compound, system, functional, remark, result
Cmcm Y3Ge4(001) on Fm-3m Li2S(111), -, r2SCAN+rVV10 with HSE06 band edges, this method failed a lab check: a barrier's change between two metals on one substrate, electron barrier 1.06 eV; hole barrier 3.27 eV
P6_3/mmc Pt2B(10-10)/Pnma Sr2Sn(001) interface, -, r2SCAN+rVV10 with HSE06 band edges, this method failed a lab check: a barrier's change between two metals on one substrate, electron barrier 0.61 eV; hole barrier -0.09 eV
a-Al0.7Zr0.3O1.41N0.16/gallium nitride interface, -, r2SCAN with hybrid band edges, a learned potential made the glass; this method failed a lab check: barrier for electrons, electron barrier 2.114 eV
a-Ti0.6Zr0.4O2/gallium nitride interface, -, r2SCAN with hybrid band edges, a learned potential made the glass; this method failed a lab check: barrier for electrons, electron barrier 0.76 eV
monolayer PdSe2 on 1T-TaS2, -, r2SCAN+rVV10 with HSE06 band edges, "this method failed a lab check: a barrier's change between two contacts, against spectra", electron barrier 1.444 eV; hole barrier 0.801 eV
a-Sr0.7Tb0.3O1.15/4H-SiC interface, -, r2SCAN with hybrid band edges, a learned potential made the glass; this method failed a lab check: barrier for electrons; 4f levels left out, electron barrier -0.377 eV
Pa-3 palladium diarsenide (111)/P-3m1 SrZn2As2(0001) interface, -, r2SCAN+rVV10 with HSE06 band edges, this method failed a lab check: a barrier's change between two metals on one substrate, electron barrier 0.61 eV; hole barrier 0.48 eV
P63/m Nb3S4(10-10) on F-43m BeS(110), -, r2SCAN+rVV10 with HSE06 band edges, this method failed a lab check: a barrier's change between two metals on one substrate, electron barrier 1.01 eV; hole barrier 3.07 eV
Fm-3m NbN(100) on I4mm BaSrTi2O6(100) [perovskite (110)], -, r2SCAN+rVV10 with HSE06 band edges, this method failed a lab check: a barrier's change between two metals on one substrate, electron barrier 0.03 eV; hole barrier 3.28 eV
ZrNi deposited on c-BN(001), -, r2SCAN with HSE06 band edges, this method failed its lab check, electron barrier 3.37 eV; hole barrier 2.41 eV
Ti substituting for Ni at the NiGe(101)/Ge(111) interface, 1.79×10¹⁴ per cm², DFT-r2SCAN, the Fermi level reaches a band edge; an idealized interface; this method failed its lab check, electron barrier 0.33 eV; hole barrier 0.03 eV
Hf2Au deposited on silicon(110), -, r2SCAN with HSE06 band edges, this method failed its lab check, electron barrier 0.33 eV; hole barrier 0.79 eV